First-principles data

low-density a-InGaZnO₄ model with ρ = 5.24 g·cm⁻³, In atom (neighbours O at 2.07, 2.14, 2.16, 2.20, 2.28 and 2.60 Å; nearest metal Ga at 2.88 Å; 3.92 Å from the defect) at an O vacancy (charge +2; the missing O was bonded to 1 In, 1 Ga and 1 Zn; nearest metals Zn at 2.2 Å, Ga at 3.0 Å, Zn at 3.4 Å, In at 3.4 Å and Zn at 3.4 Å) by r2SCAN ΔSCF (remark: not checked against measurements; a learned potential made the glass; the structure isn't a minimum in HSE06; includes a lasting rearrangement of the glass; without the cell's charged background, about 0.2 eV higher per unit of positive charge) -> core-level In 3d binding-energy shift (relative to its element's mean in the defect-free film) 0.34 eV
amorphous indium gallium zinc oxide with an atomic ratio of In:Ga:Zn = 2:1:1, In atom (neighbours O at 2.05, 2.10, 2.10, 2.14 and 2.26 Å; nearest metal In at 3.07 Å; 2.22 Å from the defect) at an O vacancy (charge +2; the missing O was bonded to 3 In and 1 Zn; nearest metals In at 2.2 Å, In at 2.2 Å, In at 2.4 Å, Zn at 2.9 Å and In at 3.6 Å) by LAK ΔSCF on r2SCAN geometries (remark: not checked against measurements; a learned potential made the glass; includes a lasting rearrangement of the glass; without the cell's charged background, about 0.2 eV higher per unit of positive charge) -> core-level In 3d binding-energy shift (relative to its element's mean in the defect-free film) 0.44 eV
amorphous In2O3, In atom (with a share of the trapped electrons; neighbours O at 2.05, 2.07 and 2.29 Å; nearest metal In at 2.87 Å; 1.62 Å from the defect) at an O vacancy (charge 0; the missing O was bonded to 4 In; nearest metals In at 1.6 Å, In at 1.8 Å, In at 2.2 Å, In at 2.5 Å and In at 3.6 Å) by HSE06 ΔSCF on r2SCAN geometries (remark: not checked against measurements; a learned potential made the glass) -> core-level In 3d binding-energy shift (relative to its element's mean in the defect-free film) -0.43 eV
amorphous InGaO_x (In/Ga = 3/1), In atom (with a share of the trapped electrons; neighbours O at 2.17, 2.25, 2.26, 2.28 and 2.42 Å; nearest metal In at 3.11 Å; 3.41 Å from the defect) at interstitial H (charge -1; as a hydroxyl; nearest metals In at 2.5 Å, In at 2.5 Å, In at 2.8 Å, In at 3.0 Å and In at 3.1 Å) by r2SCAN ΔSCF (remark: not checked against measurements; a learned potential made the glass; it may ionize in a larger cell; metals trap two of the electrons, and in HSE06 such forms are almost never as stable as charge +1; includes a lasting rearrangement of the glass; without the cell's charged background, about 0.2 eV higher per unit of positive charge) -> core-level In 3d binding-energy shift (relative to its element's mean in the defect-free film) -0.29 eV